When substitutional phosphorus on the oxygen site (site 2 of 2) in rhombohedral LaScBi2O6 (space group R3) (sublattice concentration 1/24) is calculated with BLYP, the calculated largest spacing between adjacent energy levels near the Fermi level is 1.591 eV and the calculated E_gap (HOMO-LUMO) is 0.435 eV. When orthorhombic MgCdZnSe3 (space group Imm2) is calculated with PET-OMat-S (machine-learned potential), the volume is 27 Å³ per atom. When tetragonal ZrTiPd2 (space group P4/mmm) is calculated with SevenNet-l3i5 (machine-learned potential), the volume is 17 Å³ per atom. When substitutional mercury on the aluminum site (site 5 of 5) in tetragonal CoPtNi3Al5 (space group P4mm) (sublattice concentration 1/20) is calculated with rVV10 (remark: doubtful: it includes the strain energy of another functional's geometry), the substitution energy is 2.4 eV. When the (110) surface of orthorhombic Ba6Mg2In (space group Fmmm) (11.2 Å thick film) is calculated with r2SCAN, the D(E) averaged from about 0.2 eV below to about 0.2 eV above EF is 0.981 states/eV per atom. When trigonal Co2PtTe6 (space group P-31m) is calculated with PET-OMat-S (machine-learned potential), the G_VRH is 19.63 GPa, the VRH-averaged elastic modulus E is 51.32 GPa, the elastic stiffness coefficient c11 is 106.1 GPa, the elastic stiffness coefficient c12 is 43.59 GPa, the elastic stiffness coefficient c13 is 28.78 GPa and the elastic stiffness coefficient c33 is 40.61 GPa. We ran LDA on the (100) surface of MgZnO2 (space group Pmma) (6.4 Å film) and found that its conduction band minimum below the vacuum level is 3.3 eV. When substitutional fluorine on the nitrogen site (site 1 of 2) in orthorhombic Ti4CN3 (space group Cmmm) (8.33% F-doped) is calculated with HSE06, the D(E) averaged from about 0.4 eV below to about 0.4 eV above EF is 0.286 states/eV per atom. We ran PBEsol+DMFT on the (010) surface of monoclinic CoRhAs2 (space group P21/m) (7.0 Å thick film) and found that its calculated band gap Eg is 0.0 eV. We ran r²SCAN+D3(BJ) on Hg substituting for Cd (site 1 of 2) in MgCdTe2 (space group P1) (1 in 8) (remark: doubtful: it includes the strain energy of another functional's geometry) and found that its substitution energy is 0.8 eV. When the (010) surface of AgGeSiP3 (space group Cm) (3.8 Å film) is calculated with r2SCAN, the mean nearest-neighbour distance is 2.240 Å, the vertical distance between the film's topmost and bottommost nuclei is 2.462 Å and the separation of the closest pair of atoms is 2.171 Å. We ran PBEsol on the (100) surface of monoclinic YInSe3 (space group P21/m) (7.0 Å thick film) and found that its conduction band minimum below the vacuum level is 3.7 eV. We ran vdW-DF2 on substitutional nickel on the aluminum site in tetragonal zinc aluminum telluride (ZnAl2Te4) (space group P-42m) (sublattice concentration 1/8) and found that its net spin magnetisation per cell is 2.919 μB and its largest local spin magnetic moment μ_spin is 1.246 μB. When Pb6S5Te (space group C2/m) is calculated with HSE06, the separation of the closest pair of atoms is 2.885 Å. We ran HSE06 on the (11-20) surface of rhombohedral Ni3Si4 (space group R-3m) (9.0 Å thick film) (remark: doubtful: it includes the strain energy of another functional's geometry) and found that its specific surface energy is 1.7 J/m². When orthorhombic Hf2ZrFe (space group Cmc21) is calculated with PBEsol, the D(E) averaged from about 0.4 eV below to about 0.4 eV above EF is 1.193 states/eV per atom and the enthalpy of mixing ΔH_mix from the Cmcm end members Zr3Fe and Hf3Fe is 3.202 meV per atom. When trigonal Mn2Fe3Al4 (space group P-3m1) is calculated with PET-OMat-S (machine-learned potential) (remark: without LO-TO splitting), the highest phonon wavenumber at q = 0 (without LO–TO splitting) is 364 cm⁻¹. When substitutional molybdenum on the silicon site in A15 trivanadium silicide (space group Pm-3n) (sublattice concentration 1/8) is calculated with r2SCAN, the substitution energy is 1.7 eV. We ran HISS on a (010) film of YPt2In (about 9 Å thick (on the ordered crystal's own axes)) and found that its D(E) averaged from about 0.2 eV below to about 0.2 eV above EF is 0.330 states/eV per atom. We ran HSE06 on cubic Ba4TeSe3 (space group Im-3m) and found that its calculated band gap Eg is 1.9 eV. We ran PET-OMat-S (machine-learned potential) on trigonal Sc2Ni6Si (space group P-3m1) (remark: without LO-TO splitting) and found that its highest phonon wavenumber at q = 0 (without LO–TO splitting) is 456 cm⁻¹. When substitutional tin on the aluminum site (3-fold site) in hexagonal Ba2Al (space group P-62m) (16.7% Sn-doped) is calculated with r²SCAN+SOC, the D(E) averaged from about 0.4 eV below to about 0.4 eV above EF is 1.082 states/eV per atom. When the (110) surface of beta-zinc molybdenum oxide (7.2 Å thick film) is calculated with PET-OMAD-S (machine-learned potential), the specific surface energy is 0.6 J/m². When trigonal AlPSiS (space group P3m1) is calculated with HSE06+D3, the length of lattice vector a is 3.538 Å, the lattice parameter c is 7.935 Å, the density is 2.280 g/cc, the mean nearest-neighbour distance is 2.279 Å and the average layer-to-layer distance is 7.935 Å.